triclinic SnGeSi₂O₈ (No. 1) by PBE+D3(BJ) (remark: doubtful: the cell and its end members may not have kept one structure) -> GeSiO₄–SnSiO₄ mixing energy (P21 endmembers as reference) 9.271 meV/atom
Cs2NaAsO4 (P21/m) by DFT (PBEsol) -> unit-cell parameter a 6.061 angstrom, b-axis length 6.146 angstrom, unit-cell parameter c 8.221 angstrom
InGaN₂, (11-20) film, about 8 Å thick, orientation given in the ordered crystal's axes, with yttrium in place of the outermost indium by DFT (LDA) -> electron affinity (EA) 2.73 eV
orthorhombic In₂GaAl₂Sb₅ (No. 44) by PET-MAD-S 1.6+D3(BJ) (machine-learned potential) -> volume 30.9 Å³ per atom
Mg4SnPbO8 (F-43m), neutral Mg vacancy, 28-atom cell by DFT (PBE) -> total spin magnetic moment of the cell 2 Bohr magnetons, maximum local spin moment 0.359 Bohr magnetons
NbPt2 (Immm), (010) surface, 9.9 Å film by DFT (PBEsol) -> DOS near E_F (about ±0.2 eV) 0.839 states/eV per atom
TaSiC2 (R3m), (11-20) surface, 9.6 Å film by DFT (r2SCAN) (remark: doubtful: it includes the strain energy of another functional's geometry) -> E_surf 1.96 J/m²
orthorhombic TlGaAlP₃(010) slab (No. 44), 4.0 Å slab by HSE06@PBE -> calculated minimum direct band gap 2.078 eV